DFT results

[r²SCAN] BCl2H8InNa4O8 (P-4m2): formation energy referenced to the P4/nmm phases of Na2H4BO4Cl and Na2H4InO4Cl = 0.559 meV/atom